Computed values

crystal & system & theory & remark & result \\
\hline
(2×2)-O/Ru(0001) (0.25 ML, hcp hollow) & C atom (bonded to H and 2 C, and to Ru of the surface; C-C 1.42 to 1.46 Å, C-surface Ru 2.36 Å) of intact adsorbed thiophene, θ = 0.99 nm⁻² & PBEsol ΔSCF on r2SCAN+rVV10 geometries & its lab check passed, but had no case like this; partly dissociated, with a bond stretched by over 18%; a bond of the surface opens & core-level C 1s binding energy (from the Fermi level, calibrated to one measured line) 284.54 eV \\
hydroxylated monoclinic HfO2(-111), with 2.3 terminal OH and 2.3 bridging OH per nm² & C atom (in C10H24MoN3; bonded to 3 H and N; one of 2 alike) of the adsorbed product of the step O-H* + Mo(NtBu)2(NMe2)2 → O-Mo(NtBu)2(NMe2)* + HNMe2, coverage 0.76 per nm² & HSE06 ΔSCF on r2SCAN+rVV10 geometries & its lab check passed, but had no case like this; the product may have lower forms & core-level C 1s binding energy (from the vacuum level of the adsorbate-free surface, calibrated to one measured line) 290.04 eV \\
clean TiN(100) surface & C atom (in C5H9O2; bonded to 3 H and C; one of 3 alike) of reacted tBuCOOH (split into C5H9O2 (on Ti) and H (on Ti)), θ = 0.86 nm⁻² & PBEsol ΔSCF on r2SCAN+rVV10 geometries & its lab check passed, but had no case like this; other products may be lower; the hole is probably overscreened in this small cell; a charge-transfer final state, so the main line may lie higher & core-level C 1s binding energy (from the Fermi level, calibrated to one measured line) 285.63 eV \\
α-cristobalite SiO2(101) with 4.9 single silanols per nm² & C atom (in C10H25HfN2O; bonded to 3 H and N; C-N 1.45 Å) of the adsorbed product of the step O-Hf(NEtMe)3* + tBuOH → O-Hf(NEtMe)2(OtBu)* + HNEtMe (earlier: Hf(NEtMe)4 binds at O-H and loses NEtMe as HNEtMe), coverage 0.61 per nm² & HSE06 ΔSCF on r2SCAN+rVV10 geometries & its lab check passed, but had no case like this; the product may have lower forms & core-level C 1s binding energy (from the vacuum level of the adsorbate-free surface, calibrated to one measured line) 290.95 eV \\
β-Si3N4(0001) with 6.0 F and 6.0 NH per nm² & C atom (in C4H12HfO4; bonded to 3 H and O; C-O 1.39 Å; one of 3 alike) of reacted Hf(OMe)4 (turned into C4H12FHfO4 (with F from the slab, on Si)), θ = 0.67 nm⁻² & PBEsol ΔSCF on r2SCAN+rVV10 geometries & its lab check passed, but had no case like this; other products may be lower & core-level C 1s binding energy (from the vacuum level of the adsorbate-free surface, calibrated to one measured line) 291.30 eV \\
Si(100)-(2×1), with one OH and one H on each dimer, and every OH on the same side of the row & C atom (in C6H16HfN2; bonded to 3 H and N; one of 2 alike) of the adsorbed product of the step O-H* + O-Hf(NEtMe)3* → (O)2Hf(NEtMe)2* + HNEtMe (earlier: Hf(NEtMe)4 binds at O-H and loses NEtMe as HNEtMe), coverage 0.85 per nm² & PBEsol ΔSCF on r2SCAN+rVV10 geometries & its lab check passed, but had no case like this; the product may have lower forms & core-level C 1s binding energy (from the vacuum level of the adsorbate-free surface, calibrated to one measured line) 290.26 eV \\
amorphous Al$_2$O$_3$ bearing 7.2 OH groups per square nanometer & C atom (bonded to 3 H and In; one of 3 alike) of intact adsorbed InMe3, θ = 0.90 nm⁻² & PBEsol ΔSCF on r2SCAN+rVV10 geometries & its lab check passed, but had no case like this; one small patch, and a learned potential made the glass; the surface is metastable, as it has a lower form; at best metastable, as a reacted form is lower; a bond of the surface opens & core-level C 1s binding energy (from the vacuum level of the adsorbate-free surface, calibrated to one measured line) 287.97 eV \\
clean AlN(10$\bar{1}$0) surface & C atom (in C4H12NSi; bonded to 3 H and N; one of 2 alike) of reacted SiMe2(NMe2)2 (split into C4H12NSi (on Al and N) and C2H6N (on Al)), θ = 1.08 nm⁻² & PBEsol ΔSCF on r2SCAN+rVV10 geometries & its lab check passed, but had no case like this; other products may be lower & core-level C 1s binding energy (from the vacuum level of the adsorbate-free surface, calibrated to one measured line) 290.93 eV \\